Simulation summary

With HSE06 ΔSCF on r2SCAN geometries, we obtain for a Zn atom (neighbours O at 1.93, 1.96, 1.96 and 2.11 Å; nearest metal Ga at 2.93 Å) in a-InGaZnO$_4$ (low density, 5.24 g/cc) (defect-free, quenched sample 8) (remark: not checked against measurements; a learned potential made the glass) a Zn 2p core-level shift (CLS) from the mean Zn binding energy in the pristine film of 0.04 eV.
With r2SCAN + spin-orbit coupling, we obtain for D022 Al3Ta (I4/mmm) (D022 structure) (remark: not checked against measurements) a S$_F$, summed over both spins of 4.00 Å⁻², a mean Fermi velocity v$_F$ of 3.81 ×10⁵ m/s and a g(E$_F$), electronic density of states per atom at the Fermi level of 0.162 states/(eV atom).
With optB88-vdW//rev-vdW-DF2, we obtain for the reaction Al(CH3CH(CH2)CH3)2(EtCp)* → Al(CH3CH(CH2)CH3)(EtCp)* + CH3CH(CH2)CH3* on Al-terminated RuAl(100) (remark: the same calculation in rev-vdW-DF2 missed its lab check) a forward activation barrier from the adsorbed reactant of 0.48 eV and an apparent activation barrier, referenced to the gas-phase reactant of -1.63 eV.
Calculations on the gas-phase dissociative ionization e⁻ + AgCl(CNMe) → AgCl + CNMe⁺ + 2 e⁻ (CNMe: methyl isocyanide) with PBE0-D3(BJ)//ωB97X-D3(BJ) (remark: not checked against measurements) yield a minimum energy thermochemically required for the reaction at 0 K of 12.89 eV.
With r²SCAN, we obtain for an O atom (bonded to 2 In and 2 Zn; 2.39 Å from the defect) at an O vacancy (charge 0; the missing O was bonded to 2 In, 1 Ga and 1 Zn; nearest metals Zn at 1.4 Å, In at 2.3 Å, In at 2.4 Å, Ga at 2.4 Å and Zn at 3.5 Å) in amorphous In-Ga-Zn oxide (In:Ga:Zn = 2:1:1) (remark: not checked against measurements; a learned potential made the glass; it may ionize in a larger cell; with the core hole its sign may differ) a ΔE$_B$(O 1s, initial state) with respect to the pristine-film O average of 0.40 eV and an initial-state O 1s core-level binding energy shift relative to the same atom in the defect-free structure of 0.54 eV.
With B2GP-PLYP-D3(BJ)//ωB97X-D3(BJ), we obtain for gaseous NO3 (name: the neutral radical of the nitrato ligand) an adiabatic electron affinity of 3.99 eV.
Calculations on isolated Pd atom on a suspended pristine 1H-MoS$_2$ monolayer with rev-vdW-DF2 on r2SCAN+rVV10 geometries (remark: the same calculation in r2SCAN+rVV10 missed its lab check) yield an adsorption energy at the most stable site, relative to the isolated atom (positive = bound) of 2.34 eV.
Calculations on gaseous AlCl2(Me-amd) (name: dichloro(N,N'-dimethylacetamidinato)aluminium) with ωB97X-D3(BJ) yield a distance from the aluminum centre to a ligand chlorine atom of 2.107 angstrom, a distance from the aluminum centre to a ligand nitrogen atom of 1.899 angstrom, a Cl–Al–Cl valence angle of 115 degrees, an angle between the Al–Cl and Al–N bonds of 116 degrees and a N–Al–N valence angle of 70 degrees.